Computed values

Y$_{2}$Si$_{3}$Al$_{3}$ (Pmmm) by HSE06 hybrid DFT => atomic volume 18.4 Å3/atom
Hf3C (Immm) by MACE-MPA-0 (machine-learned potential) (remark: without LO-TO splitting) => highest optical phonon frequency at Γ 487 cm⁻¹
CaSr$_{3}$K$_{2}$Rb$_{2}$As$_{4}$ (Fmm2) by optB88-vdW => atomic volume 38.1 Å3/atom
Nb$_{2}$ScYO$_{8}$ (P2) by DFT (PBEsol) (remark: doubtful) => electron band mass 2.76 mₑ
CuBaP (I4$_{1}$md) by HSE06 hybrid DFT => calculated smallest valence-to-conduction band gap at the same k-point 0.942 eV
ordered Sr$_{0.25}$Ba$_{0.75}$S (P4/mmm) by HSE06 hybrid DFT => formation energy -2.28 eV per atom
Ga$_{2}$AlLa$_{3}$Ca$_{3}$Si$_{3}$ (C2) by HSEsol => atomic volume 25.6 Å3/atom
PtRuO$_{4}$ (Cmmm), -2.4% biaxial strain in the (001) plane by SevenNet-0 (machine-learned potential) => min. optical phonon freq. at Γ (imag. as negative) 106.6 cm⁻¹
InYCO (P6$_{3}$mc) by HSE06 hybrid DFT => bulk elastic modulus 138 GPa
AlAgRbF$_{6}$ (C2), on the lattice of RbAgGaF6 by DFT (PBEsol) (remark: doubtful: the average over energy may be far from the value at the Fermi level itself, and can even change the other way) => density of states within about 0.2 eV of the Fermi energy 0.657 states/eV per atom
Zr3AuZn2 (P4mm) by vdW-DF2 => formation energy -0.27 eV per atom
Cd3Zn3Se2Te4 (Cm) by DFT-LDA => calculated bandgap 0.23 eV
SrCaNBr (P63mc), on the lattice of SrCaNI by GW (G0W0 from HSE06) => calculated bandgap 3.18 eV
SnZnCa$_{2}$ (P4/mmm) by DFT (PBEsol) (remark: without LO-TO splitting) => highest optical phonon frequency at Γ 212 cm⁻¹
ordered Cd$_{0.5}$Zn$_{0.5}$S (P3m1) by DFT (PBEsol) (remark: without LO-TO splitting) => highest optical phonon frequency at Γ 335 cm⁻¹
Ti2NP (P63/mmc) by DFT (PBEsol) => atomic volume 11.8 Å3/atom